r²SCAN predicts that the recoil ejection of SiF3 from the surface of Si(111) surface capped with one H per outermost atom and then modified by adding HF at an areal density of 3.5 nm⁻² (kick along the outward normal to the group SiF3 as a whole, which has 1 Si-Si bond to the surface and whose Si lies 0.93 Å below the highest atom, 1.15 nm² cell at 0 K) has a length of its Si-Si bond to the surface (before the kick) of 2.32 Å, a mean Si-F bond length within the group (before the kick) of 1.59 Å and a total QTAIM charge of the group prior to recoil of -0.42 e.